Calculated properties

AlB3N2P2, nanosheet, in-plane strain: -3%, biaxial | DFT-PBEsol | mean distance to the nearest neighbour: 1.595 Å | height between the outermost atoms: 3.617 Å | shortest distance from B to its first shell of neighbours: 1.395 Å | longest distance from B to its first shell of neighbours: 1.641 Å